Computed values

When the 8-formula-unit perovskite BaTiO$_{3}$ cell containing 2 Al in place of Ti and 1 vacant O site (lowest-energy configuration found, relaxed to zero stress, space group P4mm) is calculated with DD-PBE0 on r2SCAN+rVV10 geometries (remark: not checked against measurements), the calculated band gap is 3.62 eV.

When the non-polar Pbcn phase of HfO$_{2}$ with 6.25% of the cations replaced by Gd and 6.25% by Ta (fully relaxed, single Hf$_{28}$Gd$_{2}$Ta$_{2}$O$_{64}$ SQS) is calculated with HSE06 on r2SCAN+rVV10 geometries (remark: not checked against measurements; 4f levels left out), the calculated band gap (counting any defect levels) is 5.89 eV.

We ran LDA on layered hexagonal Al$_{0.75}$Sc$_{0.25}$N with Zr donors on 12.5% of the cation sublattice and compensating metal-site vacancies on 4.17% of it, flat layers imposed (fully relaxed, single Al$_{28}$Sc$_{12}$Zr$_{6}$N$_{48}$ SQS) (remark: the same calculation in HSE06 missed its lab check) and found that its calculated band gap (counting any defect levels) is 1.55 eV.

When antipolar orthorhombic (Pbca) ZrO2 with Si on 12.5% of the cation sites, with the dopants filling adjacent cation planes in turn, normal to the polar phase's a axis (unstrained Zr$_{28}$Si$_{4}$O$_{64}$ supercell) is calculated with HSE06 on r2SCAN+rVV10 geometries (remark: not checked against measurements), the calculated band gap (counting any defect levels) is 4.94 eV.

We ran r2SCAN+rVV10 on charge-compensated Gd/Ga co-doped polar orthorhombic Hf$_{0.5}$Zr$_{0.5}$O$_{2}$ (Pca2_1) with Gd on 3.12% and Ga on 3.12% of cation sites and vacancies on 1.56% of O sites (fully relaxed, single Hf$_{15}$Zr$_{15}$GdGaO$_{63}$ SQS) (remark: not checked against measurements; 4f levels left out) and found that its calculated band gap (counting any defect levels) is 3.99 eV.

When polar orthorhombic (Pca21) ZrO2 with Sn on 3.12% of the cation sites (stress-free, one quasi-random Zr31SnO64 cell, uniform polarization reversal through the tetragonal structure) is calculated with HSE06 on r2SCAN+rVV10 geometries, the calculated band gap (at the transition state) is 5.59 eV.

We ran PBEsol on wurtzite AlN containing 33.3 at.% chromium relative to total cations (fully relaxed, single Al$_{32}$Cr$_{16}$N$_{48}$ SQS) (remark: the same calculation in HSE06 missed its lab check) and found that its calculated band gap (counting any defect levels) is 0.00 eV.

We ran HSE06 on r2SCAN+rVV10 geometries on Al,Ge-codoped m-HfO$_{2}$ (P21/c), 12.5% Al and 6.25% Ge per cation site, compensating V_O on 3.12% of O sites (fully relaxed, single Hf$_{26}$Al$_{4}$Ge$_{2}$O$_{62}$ SQS) (remark: not checked against measurements) and found that its calculated band gap (counting any defect levels) is 5.10 eV.